Ag8MnIn7Te12Se3I (space group P1) by HSE06 => calculated minimum direct energy gap 1.16 eV
Cd2GaAlAs2S2 (space group P21) by r2SCAN => bulk modulus B0 65 GPa
NaCl-type thorium monosulfide, (100) face by r²SCAN+rVV10 => WF 2.18 eV; vs observed: ThS (Fm-3m): work function 3.4 eV (Richardson constant 100 A/cm2K2)
In2AlN3 (space group Cmc2_1, no. 36) by HSE06 => calculated minimum direct energy gap 2.10 eV
Co2NiSi (space group Cmcm, no. 63) by r2SCAN => volume 10.6 Å3/atom
CdSnAs2 (space group Pbam) by PBEsol => Wulff-averaged surface energy 0.32 J m⁻², fraction of the Wulff shape covered by the predominant {hkl} family 52 %
Cs2PdTe2 (space group Immm), (010) surface by r²SCAN+rVV10 => γ_surf 0.45 J m⁻²
Cu2BeSiTeS3 (space group Pc, no. 7) by HSE06 => total magnetic moment per atom 0.00 μ_B/atom